Compound; Space group; Case; Functional; Remark; Result; expt.
Li₂WO₄; Fd3̄m; (001) plane strained biaxially by +2.4%, remaining dimensions unchanged; HSE06@PBE; -; calculated VBM–CBM gap 6.51 eV; unstrained Li2WO4 (R-3): optical gap 4.1 eV (direct-transition Tauc fit, Kubelka-Munk Tauc plot)
Co₃Pd; R3̄m; -; PET-OMat-S (machine-learned potential); -; K0 185 GPa; -
ZrSnS₄; -; sheet; r2SCAN; -; E_vac − E_CBM 6.25 eV; -
BaV₂B₂O₇; Cmcm; -; PBE+U; -; "lattice constant a 12.44 angstrom; b 8.453 angstrom; c 6.039 angstrom"; -
Mg2Zn3O5; R-3m; +2% uniaxial strain along [11-20], other dimensions held; PBE; -; "harmonic average of the effective mass of holes over crystal directions 1.232 mₑ; E(ε) − E(0) 3.137 meV/atom; longitudinal stress in uniaxial tension (+) or compression (−) 5.281 GPa"; -
BaHgFeAs₂; F222; -; PBEsol; -; magnetic moment 0.00 Bohr magnetons per atom; -
Li₂AuAgSn₂; P6̄m2; -; PET-OMAD-S (machine-learned potential); -; formation energy from the elements -0.36 eV atom⁻¹; -
InGa₆Sb₇; Imm2; -; r2SCAN+D3(BJ); -; calculated VBM–CBM gap 0.35 eV; -
Mg₃P₂; P3̄m1; -; PBEsol; -; "harmonic average of the effective mass of holes over crystal directions 0.294 mₑ; modulus of rigidity (Hill average) 30.24 GPa; aggregate Young's modulus Y (VRH) 78.44 GPa; elastic modulus C11 118.1 GPa; elastic modulus C12 55.70 GPa"; -
ordered AlAs₀.₅Sb₀.₅; R3m; under uniaxial strain of -2% in the [112̄0] direction; optB88-vdW; -; mean atomic volume 26.6 Å³/atom; -
Zr₄CdSnC₂; P6̄m2; -; SevenNet-l3i5 (machine-learned potential); -; "modulus of rigidity (Hill average) 48.33 GPa; aggregate Young's modulus Y (VRH) 125.8 GPa; elastic modulus C11 181.8 GPa; elastic modulus C12 79.82 GPa; elastic modulus C13 67.08 GPa; elastic modulus C33 162.4 GPa"; -
PaC; Fm3̄m; -; r2SCAN; without LO-TO splitting; highest phonon wavenumber at q = 0 (without LO–TO splitting) 363 cm-1; -
Co₃NiAl₄; R3; under uniaxial strain of -1% in the [112̄0] direction; PBE; -; mean atomic volume 12.1 Å³/atom; -
MgZn₆O₇; Imm2; (001) biaxial strain, ε = +2%; PBE; -; conduction-band effective mass 0.17 mₑ; -
ordered PbS₀.₂Se₀.₂Te₀.₆; I4mm; -; LDA; without LO-TO splitting; highest phonon wavenumber at q = 0 (without LO–TO splitting) 194 cm-1; -
Hf2VO6; P-3m1; -; PET-OMat-S (machine-learned potential); without LO-TO splitting; highest phonon wavenumber at q = 0 (without LO–TO splitting) 599 cm-1; -
NbMoS₃Se; P3m1; under an applied pressure of 2 GPa; r2SCAN+D3(BJ); -; calculated VBM–CBM gap 0.00 eV; -
InAlO₃; R32; -; PBE; -; min. optical phonon freq. at Γ (imag. as negative) 141.7 cm-1; -
SrPbBr₄; P4/nmm; -; r2SCAN+D3(BJ); -; "lattice constant a 5.699 angstrom; c 11.80 angstrom; ρ_calc 5.326 g/cm³; avg. NN distance rNN 2.989 angstrom"; -
vacancy-ordered double perovskite Cs₂SnI₆; -; under uniaxial strain of +1% in the [001] direction; PET-OMAD-S (machine-learned potential); without LO-TO splitting; highest phonon wavenumber at q = 0 (without LO–TO splitting) 160 cm-1; -
CaBr₂; Pnnm; same cell size and shape as CaCl₂; r2SCAN; -; harmonic average of the effective mass of holes over crystal directions 0.859 mₑ; -
ScGeSbTe₄; I4̄m2; -; LDA; -; "lattice constant a 5.890 angstrom; c 11.65 angstrom; ρ_calc 6.159 g/cm³; avg. NN distance rNN 2.904 angstrom"; -
ordered Hf₀.₅Zr₀.₅O₂; I4̄m2; -; PBEsol; -; mean atomic volume 14.0 Å³/atom; -
MnMoB₂; I4̄m2; -; LDA; doubtful: it includes the strain energy of another functional's geometry; formation energy from the elements -0.52 eV atom⁻¹; -